DFT results

Si2N2O in Cmc21, point defect Va_Si, lowest-energy configuration for each charge state | r²SCAN (remark: not checked against measurements) | lowest principal value of the elastic dipole (positive if it expands the crystal) (charge 0): -27.1 eV | middle principal value of the elastic dipole (positive if it expands the crystal) (charge 0): -4.7 eV | highest principal value of the elastic dipole (positive if it expands the crystal) (charge 0): 10.2 eV
wurtzite ZnO in P63mc, S_O–N_O center, lowest-energy configuration for each charge state | r²SCAN (remark: not checked against measurements) | lowest principal value of the elastic dipole (positive if it expands the crystal) (charge 0): 9.4 eV | middle principal value of the elastic dipole (positive if it expands the crystal) (charge 0): 12.4 eV | highest principal value of the elastic dipole (positive if it expands the crystal) (charge 0): 12.4 eV
CaF2 in Fm-3m, La on Ca's site next to Na on Ca's site, in its lowest form at each charge | DD-r²SCAN (remark: not checked against measurements) | lowest principal value of the elastic dipole (positive if it expands the crystal) (charge 0): 5.9 eV | middle principal value of the elastic dipole (positive if it expands the crystal) (charge 0): 6.3 eV | highest principal value of the elastic dipole (positive if it expands the crystal) (charge 0): 6.8 eV
wurtzite AlN in P63mc, O on N's site next to Sc on Al's site, in its lowest form at each charge | HSE (remark: not checked against measurements) | lowest principal value of the elastic dipole (positive if it expands the crystal) (charge -1, Fermi level at the valence band top): 9.6 eV | middle principal value of the elastic dipole (positive if it expands the crystal) (charge -1, Fermi level at the valence band top): 19.1 eV | highest principal value of the elastic dipole (positive if it expands the crystal) (charge -1, Fermi level at the valence band top): 21.1 eV
periclase (MgO), N_O–Li_Mg center, lowest-energy configuration for each charge state | DD-r²SCAN (remark: the supercell may bias an open shell's anisotropy; not checked against measurements) | lowest principal value of the elastic dipole (positive if it expands the crystal) (charge +3, Fermi level at the valence band top): 9.9 eV | middle principal value of the elastic dipole (positive if it expands the crystal) (charge +3, Fermi level at the valence band top): 13.3 eV | highest principal value of the elastic dipole (positive if it expands the crystal) (charge +3, Fermi level at the valence band top): 25.7 eV
theta-Al2O3, point defect Zn_i, lowest-energy structure on the migration pathway | HSE (remark: a rival form or path lies close; not checked against measurements) | lowest principal value of the elastic dipole (positive if it expands the crystal) (charge 0): 15.6 eV | middle principal value of the elastic dipole (positive if it expands the crystal) (charge 0): 21.4 eV | highest principal value of the elastic dipole (positive if it expands the crystal) (charge 0): 27.7 eV
α-quartz GeO2 in P3121, Y_Ge–F_O center, lowest-energy configuration for each charge state | HSE (remark: the supercell may bias an open shell's anisotropy; not checked against measurements) | lowest principal value of the elastic dipole (positive if it expands the crystal) (charge +1, Fermi level at the valence band top): -2.7 eV | middle principal value of the elastic dipole (positive if it expands the crystal) (charge +1, Fermi level at the valence band top): 3.2 eV | highest principal value of the elastic dipole (positive if it expands the crystal) (charge +1, Fermi level at the valence band top): 8.5 eV
Pt in Fm-3m, Va_Pt–Ag_Pt center, lowest-energy structure on the migration pathway | GGA-PBEsol (remark: a rival form or path lies close; this method missed its lab check) | lowest principal value of the elastic dipole (positive if it expands the crystal): -10.4 eV | middle principal value of the elastic dipole (positive if it expands the crystal): -9.4 eV | highest principal value of the elastic dipole (positive if it expands the crystal): -8.9 eV
monoclinic HfO2 in P21/c, Mg_Hf–In_Hf center, lowest-energy configuration for each charge state | DD-r²SCAN (remark: not checked against measurements) | lowest principal value of the elastic dipole (positive if it expands the crystal) (charge -1, Fermi level at the valence band top): -3.8 eV | middle principal value of the elastic dipole (positive if it expands the crystal) (charge -1, Fermi level at the valence band top): 3.0 eV | highest principal value of the elastic dipole (positive if it expands the crystal) (charge -1, Fermi level at the valence band top): 11.0 eV
C in Fd-3m, Mg on C's site next to Sn on C's site, in its lowest form at each charge | DD-r²SCAN | lowest principal value of the elastic dipole (positive if it expands the crystal) (charge +1, Fermi level at the valence band top): 34.7 eV | middle principal value of the elastic dipole (positive if it expands the crystal) (charge +1, Fermi level at the valence band top): 76.6 eV | highest principal value of the elastic dipole (positive if it expands the crystal) (charge +1, Fermi level at the valence band top): 84.3 eV
bixbyite Y2O3, Si_Y–F_O center, lowest-energy configuration for each charge state | DD-r²SCAN (remark: the supercell may bias an open shell's anisotropy; not checked against measurements) | lowest principal value of the elastic dipole (positive if it expands the crystal) (charge -1, Fermi level at the valence band top): -0.8 eV | middle principal value of the elastic dipole (positive if it expands the crystal) (charge -1, Fermi level at the valence band top): 6.4 eV | highest principal value of the elastic dipole (positive if it expands the crystal) (charge -1, Fermi level at the valence band top): 11.1 eV
β-Ga2O3 in C2/m, Be on Ga's site next to Si on Ga's site, in its lowest form at each charge | DD-r²SCAN (remark: not checked against measurements) | lowest principal value of the elastic dipole (positive if it expands the crystal) (charge 0): -18.0 eV | middle principal value of the elastic dipole (positive if it expands the crystal) (charge 0): -16.3 eV | highest principal value of the elastic dipole (positive if it expands the crystal) (charge 0): -11.8 eV
wurtzite GaN, N_i–Fe_Ga center, lowest-energy configuration for each charge state | HSE (remark: not checked against measurements) | lowest principal value of the elastic dipole (positive if it expands the crystal) (charge -1, Fermi level at the valence band top): 10.2 eV | middle principal value of the elastic dipole (positive if it expands the crystal) (charge -1, Fermi level at the valence band top): 12.4 eV | highest principal value of the elastic dipole (positive if it expands the crystal) (charge -1, Fermi level at the valence band top): 15.6 eV
rutile SnO2, Ta_Sn–N_O center, lowest-energy configuration for each charge state | HSE (remark: not checked against measurements) | lowest principal value of the elastic dipole (positive if it expands the crystal) (charge 0): -1.8 eV | middle principal value of the elastic dipole (positive if it expands the crystal) (charge 0): -0.9 eV | highest principal value of the elastic dipole (positive if it expands the crystal) (charge 0): 1.9 eV
rhombohedral perovskite LaAlO3, point defect Mn_i, lowest-energy structure on the migration pathway | HSE (remark: rough, as the host's stress is far from linear; a rival form or path lies close; the supercell may bias an open shell's anisotropy; not checked against measurements) | lowest principal value of the elastic dipole (positive if it expands the crystal) (charge +2, Fermi level at the valence band top): 14.8 eV | middle principal value of the elastic dipole (positive if it expands the crystal) (charge +2, Fermi level at the valence band top): 18.4 eV | highest principal value of the elastic dipole (positive if it expands the crystal) (charge +2, Fermi level at the valence band top): 36.6 eV
diamond cubic Si in Fd-3m, Pt on Si's site next to interstitial H, in its lowest form at each charge | r²SCAN | lowest principal value of the elastic dipole (positive if it expands the crystal) (charge 0): -5.4 eV | middle principal value of the elastic dipole (positive if it expands the crystal) (charge 0): 3.6 eV | highest principal value of the elastic dipole (positive if it expands the crystal) (charge 0): 4.3 eV